First-principles data

PBEsol+DMFT run on Rh3NiGa2 in P-3m1, -3% uniaxial strain along [1-100] finished: largest long-lived d-shell local moment in the paramagnetic state = 0.566 Bohr magnetons, largest unscreened (instantaneous) d-shell local moment = 1.187 Bohr magnetons, QP mass enhancement = 1.827
r²SCAN run on rock-salt BaO in Fm-3m, +3% shear strain between [001] and [110] finished: total energy per atom referenced to zero strain = 2.073 meV/atom, shear stress = 1.035 GPa